Calculated properties

[r2SCAN] amorphous InGaZnO_x (In/Ga/Zn molar ratio 5/1/3), O atom (bonded to 2 In and 2 Zn at 2.01 to 2.18 Å), defect-free, melt-quenched sample 5 (remark: such values missed their lab check; a learned potential made the glass): ¹⁷O quadrupole coupling constant (C_Q) = 1.86 MHz, EFG tensor asymmetry = 0.48
[G0W0@ωB97X-D3(BJ)//ωB97X-D3(BJ)] gaseous In(acac), name: (acetylacetonato)indium (remark: not checked against measurements): negative of the energy of occupied level 14 relative to vacuum, counted from the highest, degenerate levels grouped = 17.6 eV, negative of the energy of occupied level 15 relative to vacuum, counted from the highest, degenerate levels grouped = 19.1 eV, negative of the energy of occupied level 16 relative to vacuum, counted from the highest, degenerate levels grouped = 22.6 eV, negative of the energy of occupied level 17 relative to vacuum, counted from the highest, degenerate levels grouped = 23.7 eV, negative of the energy of occupied level 18 relative to vacuum, counted from the highest, degenerate levels grouped = 24.0 eV, negative of the energy of occupied level 19 relative to vacuum, counted from the highest, degenerate levels grouped = 24.6 eV
[r2SCAN] amorphous In-Ga-Zn oxide (In:Ga:Zn = 1:2:1), In atom (bonded to 6 O at 2.08 to 2.34 Å), defect-free, quenched sample 6 (remark: such values missed their lab check, which had only other elements; a learned potential made the glass): ¹¹⁵In quadrupolar coupling constant C_Q = 208 MHz, EFG tensor asymmetry = 0.66
[r2SCAN] rutile SnO2 (P42/mnm), vacancy of Sn, net spin 2 μB at charge -2 and 1 μB at charge -3 (remark: one charge is never the lowest (negative U); such values missed their lab check): E_rel (q = -2, from the q = -3 geometry) = 0.47 eV, electron–phonon coupling strength (Huang–Rhys factor) in charge state -2, from the geometry of charge state -3 = 11, effective phonon energy at charge -2, -2/-3 configuration coordinate = 24 meV, E_rel (q = -3, from the q = -2 geometry) = 0.79 eV, electron–phonon coupling strength (Huang–Rhys factor) in charge state -3, from the geometry of charge state -2 = 20, effective phonon energy at charge -3, -2/-3 configuration coordinate = 30 meV
[transition-state theory on r²SCAN+rVV10] amorphous phase of ZrSiO₄, reaction Si-O + H2 → Si-H + H-O of one molecule with one Si-O bond, for a representative 1.65 Å bond between the Si under attack (bound to 4 O) and the leaving-group O (bound to 1 Si and 2 Zr, at 98° and 139° to the bond) (remark: not checked against measurements; a learned potential made the glass; may be several orders of magnitude too high; the search is unsure in glasses with a metal; the attacked bond doesn't fully break; no tunnelling or back reaction): log10 per-bond rate (s⁻¹, equilibrated with 1 bar of gas, 25 °C) = -36.6
[r2SCAN] niobium trialuminide (I4/mmm, tetragonal), one He atom captured by the Al monovacancy, lowest-energy Al site (remark: not checked against measurements): log₁₀(N_vac/N_host) for a trapped He fraction of 0.5 at T = 100 °C = -33.7, log₁₀(N_vac/N_host) for a trapped He fraction of 0.5 at T = 400 °C = -19.1, log₁₀(N_vac/N_host) for a trapped He fraction of 0.5 at T = 800 °C = -12.3
[r²SCAN on r²SCAN+rVV10 geometries] clean Al(111) surface, C atom (in C11H10Co2O5; bonded to 3 H and C; one of 3 alike) of the adsorbed product of the step CCTBA → CO* + C11H10Co2O5* (CCTBA dissociates at its Co-C bond), adsorbed at a surface density of 0.91 × 10¹⁴ per cm² (remark: the product may have lower forms): ground-state partial charge on C from Bader analysis = -0.05 e, q_Bader(C) with the core hole (hole charge included) = -1.12 e, Bader electron gain ΔN of the adsorbate in response to core ionization (overestimates the transferred charge) = 0.61, range (max − min) of C 1s shifts over like atoms in the initial-state approximation = 0.12 eV
[optB86b-vdW on r²SCAN geometries] CuAl2 (I4/mcm), Pt migration by the vacancy mechanism, starting from Pt on Al's site and a vacancy of Al, whose lowest pair has Pt moved to Cu's site, rich limits set by the pure elements or spontaneous vacancies, ignoring other compounds (remark: the same calculation in r2SCAN missed its lab check; diffusion in real samples may be far faster): diffusion activation energy at the equilibrium vacancy concentration under Cu-rich conditions = 1.66 eV, diffusion activation energy at the equilibrium vacancy concentration under Al-rich conditions = 1.90 eV
[PBEsol] magnesia, substitutional Bi impurity at the Mg site, net charge +3 e: radial distance R of the 6 nearest O atoms from Bi = 2.10 Å, k_stretch(Bi–O) for the 6 nearest O atoms = 11.3 eV/Å²
[RPBE on r²SCAN+rVV10 geometries] a shorted capacitor of polar (Pca21) Hf0.5Zr0.5O2 (001) between Cr(110) electrodes, 8 cation planes thick, ordered alloy, bcc Cr strained to fit the film, abrupt single-domain model, polarization counted from cubic fluorite (remark: not checked against measurements; the electrode is strained by up to 5.4%): out-of-plane electric field E_film (negative if opposed to the polarization P) = 1.7 MV/cm
[r2SCAN] ZnO (P63mc), N on O's site at the perfect basal screw dislocation, Burgers vector 1/3⟨11-20⟩, line along ⟨11-20⟩, core structure: shuffle set, in the middle of a six-membered ring, one defect per 12.9 Å of line: d_min(N–X) in bulk, X = any neighboring atom, charge state 0 = 1.95 Å, Löwdin atomic charge on N in the bulk (q = 0) = -1.40 e, m_Hirshfeld(N) in the bulk, q = 0 = 0.48 Bohr magnetons, V_rel in bulk (charge state 0) = 0.2 Å^3
[RPBE//r²SCAN+rVV10] (2×1) Si(100) with H on every dimer atom, one each, etch step F2(g) → F (on a further Si) + F (on its neighbour Si), with the surface's Si-Si and Si-Si parted, and Si-Si formed (the first reaction of F2 near the Si-Si back bond of (*Si)2(*SiH)SiH), A = 1.18 nm² per surface cell (remark: not checked against measurements): energy of reaction, separated reactants to product = -5.22 eV
[r2SCAN] Cd-doped 4H-SiC (P6₃mc, 1.3×10²¹ cm⁻³, 2.78% of Si sites substituted), periodically repeated neutral dopants, h site coordinated by 4 C, r2SCAN lattice constants of the pristine host, site symmetry 3m, no SOC (remark: not checked against measurements; another form is close in energy, and other methods may prefer it; the valence band edge is ill-defined): theoretical lowest minority-spin in-gap impurity band centre, E − E_VBM = 0.13 eV, theoretical bottom of the lowest in-gap impurity band (minority spin) above the VBM = -0.15 eV, theoretical upper edge of the lowest minority-spin in-gap impurity band above the VBM = 0.34 eV, occupancy of the lowest minority-spin impurity band in the band gap = 97 %, Cd contribution to the lowest impurity band within the band gap, minority-spin channel = 19 %, projection of the lowest minority-spin in-gap impurity band onto the atoms adjacent to Cd = 38 %
[harmonic transition-state theory on optB88-vdW//rev-vdW-DF2] CH₃C(ads) → CH₃(ads) + C(ads) on mixed-terminated (Si/Ti) Ti₅Si₃(0001) (remark: the same calculation in rev-vdW-DF2 missed its lab check on barriers; the program warned about an electronic state; the barrier may be far too high, as the top wasn't joined to the reactant; no saddle, as the path falls straight to the products): log₁₀ of the forward rate constant k_f (s⁻¹) at 200 °C = 2.2, log₁₀ of the forward rate constant k_f (s⁻¹) at 300 °C = 3.9, log₁₀ of the forward rate constant k_f (s⁻¹) at 400 °C = 5.1
[PBEsol ΔSCF on r²SCAN geometries] hexagonal lanthanum(III) oxide (P3̄m1, trigonal), substitutional Zr impurity at the La site, charge -1, atom: O with 1 Zr at 2.13 Å and 4 La at 2.74 to 2.75 Å, 2.1 Å from the defect (remark: such values missed their lab check): O 1s BE shift referenced to the same crystallographic site in the pristine host = 0.33 eV, O 1s binding energy minus its site-averaged value in the defect-free lattice = 0.07 eV
[HSE06 on r²SCAN geometries] amorphous In-Ga-Zn oxide (In:Ga:Zn = 1:3:2), O atom (of a hydroxyl; neighbours Ga at 1.98 Å (which has 3 O), Ga at 2.14 Å (5 O), In at 2.26 Å (5 O); H at 0.973 Å; 0.97 Å from the defect) at interstitial H (charge -1; as a hydroxyl; nearest metals Ga at 2.4 Å, Ga at 2.7 Å, Ga at 2.7 Å, Zn at 2.7 Å and Zn at 2.7 Å) (remark: such values missed their lab check; a learned potential made the glass; metals trap two of the electrons, and in HSE06 such forms are almost never as stable as charge +1; includes a lasting rearrangement of the glass): ¹⁷O quadrupole coupling constant (C_Q) = -5.65 MHz, EFG tensor asymmetry = 0.44
[rev-vdW-DF2] dissociation of adsorbed Si₃H₈ into adsorbed SiH₃SiHSiH₃ and H on Br-covered, Si-terminated tetragonal MoSi₂(112) (6.5 Br nm⁻²), lateral cell area: 1.24 nm² (remark: this method missed its lab check on clean surfaces' barriers; the surface itself rearranges; the layer has a lower arrangement that the search missed; the layer rearranges into a higher form than its reference, and a lower one may exist): activation energy from the adsorbed reactant = 1.26 eV
[rev-vdW-DF2] H occupying a single Ru vacancy in CsCl-type RuSi, 4.2 Å below the mixed Ru–Si termination of the (110) surface, side-of-vacancy site for H, vacancy formation energy included (remark: this method missed its lab check on pure metals): defect formation energy of substitutional H at Ru site, referenced to gaseous ½ H₂ and elemental solid Ru = 2.75 eV
[harmonic transition-state theory on rev-vdW-DF2] IrCl(CO)₃* → IrCl(CO)₂* + CO* on Cl-precovered (5.9 nm⁻²) Al/Ir-terminated IrAl(110), lateral cell area: 1.02 nm² (remark: this method missed its lab check on clean surfaces' barriers; the layer rearranges into a higher form than its reference, and a lower one may exist; an adsorbed state may be short-lived; the surface itself rearranges; may be too fast, as any rise to the separated fragments isn't counted; further bonds break past the saddle): log₁₀ of the forward rate constant k_f (s⁻¹) at 200 °C = 8.2, log₁₀ of the forward rate constant k_f (s⁻¹) at 300 °C = 9.0, log₁₀ of the forward rate constant k_f (s⁻¹) at 400 °C = 9.6
[r2SCAN] amorphous Ga-Zn-O with Ga:Zn = 2:1, Ga atom (bonded to 4 O at 1.81 to 1.86 Å), defect-free, melt-quenched sample 3 (remark: such values missed their lab check; a learned potential made the glass): C_Q(⁷¹Ga) = -10.1 MHz, EFG tensor asymmetry = 0.37
[HSE06 on r²SCAN geometries] an extra W atom in amorphous Si4O5N2, charge 0, mean over cells' lowest sites (remark: not checked against measurements; a learned potential made the glass): E_sol (ref. free W atom) = -3.51 eV
[HSE06 on r²SCAN geometries] one additional Ca atom in an amorphous borosilicate network with four B atoms per 15 Si atoms, ground-state site in each structural model, averaged over models (remark: not checked against measurements; the glass is a bond-switching model): trap level E_t − E_v (+2/0) = 4.45 eV
[r²SCAN on HSE06 geometries] ordered Hf₀.₅Zr₀.₅O₂ (Pc, monoclinic), Sc–W defect pair (Sc_Hf–W_Hf), polar orthorhombic phase, Hf and Zr in alternate (001) planes, charge 0, spin 1/2, about C1 symmetry, nucleus: O with 1 W at 2.06 Å, 2 Zr at 2.17 to 2.30 Å and 1 Hf at 2.28 Å, 2.06 Å from the atom with the most spin (remark: in a test radical the isotropic part was over 25% off the all-electron value): isotropic ¹⁷O hyperfine constant A_iso = -3.69 MHz, anisotropic ¹⁷O hyperfine coupling constant b (A∥ = a + 2b) = -4.72 MHz
[r2SCAN] amorphous In-Zn oxide (In:Zn = 5:1), In atom (bonded to 6 O; to 5 O without the defect; 2.68 Å from the defect) at interstitial H (charge -1; as a hydroxyl; nearest metals In at 2.4 Å, Zn at 2.5 Å, In at 2.7 Å, In at 2.9 Å and In at 2.9 Å) (remark: such values missed their lab check, which had only other elements; a learned potential made the glass; it may ionize in a larger cell; metals trap two of the electrons, and in HSE06 such forms are almost never as stable as charge +1; the sign means little, as η is near 1): ¹¹⁵In quadrupolar coupling constant C_Q = 179 MHz, EFG tensor asymmetry = 0.96
[RPBE//rev-vdW-DF2] SiH₃CH₃* → SiH₂CH₃* + H* step on a NiSi(111) slab with Ni/Si termination and 1.9 acac per nm² already adsorbed, 1.54 nm² cell, acac: acetylacetonate (remark: not checked against measurements): Δ_rE for separately adsorbed species = -0.86 eV
[r²SCAN on r²SCAN+rVV10 geometries] isolated slab of 6 cation layers cleaved from bulk Fm-3m fluorite CeO₂ parallel to (111), 1 × 2 lateral supercell, no passivation, La_Ce ×2 and V_O ×1 per 102 Å² cell, dopants in the outermost cation plane (remark: not checked against measurements): solution energy (taking up hexagonal La2O3 and giving off fluorite CeO2) = -0.308 eV per La, change in the vacuum level difference across the slab relative to the undoped slab (surface closer to the dopants minus surface farther away) = -0.19 eV
[r2SCAN] amorphous InGaZnO_x (In/Ga/Zn molar ratio 1/3/6), O atom (bonded to 1 In, 1 Ga and 2 Zn; 2.75 Å from the defect) at an O vacancy holding one H (charge -1; as H on metal; the missing O was bonded to 1 In, 1 Ga and 2 Zn; nearest metals Zn at 1.5 Å, Ga at 1.7 Å, Zn at 2.0 Å, In at 2.6 Å and Ga at 3.5 Å) (remark: such values missed their lab check; a learned potential made the glass; metals trap two of the electrons, and in HSE06 such forms are almost never as stable as charge +1): ¹⁷O quadrupole coupling constant (C_Q) = -2.26 MHz, EFG tensor asymmetry = 0.49
[r2SCAN] iridium dioxide (P4₂/mnm, tetragonal), substitutional Mg impurity at the Ir site, element-rich limits at μ_i = μ_i(pure element) or where a vacancy formation energy reaches zero, other compounds neglected (remark: not checked against measurements): dissolution energy of Mg from bulk Mg (Ir-rich) = -3.88 eV, dissolution energy of Mg from bulk Mg (O-rich) = -6.74 eV
[harmonic transition-state theory on optB88-vdW//rev-vdW-DF2] 1,5-cyclooctadiene* → cyclo[CH₂CH₂CHCHCH₂CHCHCH]* + H* over Pt(111), cod: 1,5-cyclooctadiene (remark: the same calculation in rev-vdW-DF2 missed its lab check on barriers): log₁₀ of the forward rate constant k_f (s⁻¹) at 200 °C = 7.5, log₁₀ of the forward rate constant k_f (s⁻¹) at 300 °C = 8.5, log₁₀ of the forward rate constant k_f (s⁻¹) at 400 °C = 9.2, log10 k_b (s⁻¹ per site, unit coverages) at 300 °C = 5.5, log10 of the reaction probability per gas-surface collision at 300 °C = 0.0
[LAK on r²SCAN geometries] ZnSe (F-43m) at a substitutional As doping level of 3.4×10²⁰ cm⁻³ (Se-site dopant fraction x = 1.56%), periodic dopants in the neutral charge state, lattice vectors of the r2SCAN-relaxed undoped host, spin-orbit effects omitted (remark: not checked against measurements; its carriers are neither clearly free nor bound; the valence band edge is ill-defined): energy shift on doping of the lowest component of the split valence band maximum in the minority-spin channel = -0.147 eV, VBM spectral weight in the lowest of its split levels (minority spin) = 41 %, dopant-induced shift ΔE of the second-lowest sublevel of the minority-spin valence-band edge = 0.191 eV, spectral weight of the second-lowest-energy component of the split valence band maximum in the minority-spin channel = 58 %
[r2SCAN] aluminum nitride, vacancy–vacancy defect pair (V_Al–V_N), overall spin moment 1 μB when the defect charge is +1, 0 μB when it is 0, metastable arrangement when it is 0 (remark: such values missed their lab check): full width at half maximum of the emission band at 0 K for electron capture at charge +1 = 0.54 eV, PL band width W(0 K) for hole capture by the 0 state = 0.41 eV
[TASK on r²SCAN geometries] GaP (F-43m) at a substitutional Zn doping level of 7.7×10²⁰ cm⁻³ (Ga-site dopant fraction x = 3.12%), periodic dopants in the neutral charge state, lattice vectors of the r2SCAN-relaxed undoped host, spin-orbit effects omitted (remark: not checked against measurements): Fermi level depth below the valence band maximum (undoped host, rigid-band approximation, same hole concentration) = 0.229 eV, rigid-band density of states at the Fermi level of the undoped host at the same hole concentration = 5.2e+21 per eV per cm³